Computed values

Formula, Space group, Method, Mean Bader basin volume (Rb) [Å³], Mean Bader basin volume (Si) [Å³], Mean Bader basin volume (Te) [Å³]
Rb3SiTe3, No. 12, r2SCAN+rVV10, 31.0, 16.8, 55.9